When monolayer CuInP2S6 in the CuInP2S6-type structure (relaxed from a polar start, dipole pointing up) is calculated with r2SCAN+rVV10 (remark: not checked against measurements; another form is lower than the polar one), the d_min(In–S) for In with CN = 6 is 2.58 Å, the d_max(In–S) for 6-coordinated In is 2.74 Å and the Cu-S distance (Cu with 3 neighbors) is 2.21 Å.

We ran r2SCAN+rVV10 on an α-In2Se3-type monolayer of In2S3 (at -1% biaxial strain, uniform polarization reversal at fixed lattice, at the transition state) (remark: not checked against measurements) and found that its d_min(In–S) for In with CN = 4 is 2.40 Å, its d_max(In–S) for 4-coordinated In is 2.52 Å, its d_min(In–S) for In with CN = 6 is 2.51 Å and its d_max(In–S) for 6-coordinated In is 2.91 Å.

We ran DFT (r2SCAN) on an ordered alloy with sulfur at a site fraction x = 1/8 on the phosphorus sublattice of InP [F-43m, cubic] (neutral In8P7S supercell, space group F-43m, (111)[11-2] shear, all other stress components relaxed) and found that its smallest indium–sulfur separation at maximum stress between atoms that were neighbours at zero strain is 2.64 Å, its length of the longest original In–S bond at the stress maximum is 2.71 Å, its smallest indium–phosphorus separation at maximum stress between atoms that were neighbours at zero strain is 2.54 Å and its length of the longest original In–P bond at the stress maximum is 2.64 Å.